When an O atom (neighbours Ga at 1.85 Å (which has 4 O), Zn at 2.10 Å (4 O), Zn at 2.14 Å (5 O), In at 2.22 Å (4 O); 2.32 Å from the defect) at an O vacancy (charge 0; the missing O was bonded to 2 In, 1 Ga and 1 Zn; nearest metals In at 2.0 Å, In at 2.1 Å, Ga at 2.4 Å, Zn at 2.4 Å and In at 3.2 Å) in am-InGaZnO4 is calculated with r2SCAN ΔSCF (remark: not checked against measurements; a learned potential made the glass), the O 1s core-level shift (CLS) from the mean O binding energy in the pristine film is 0.04 eV.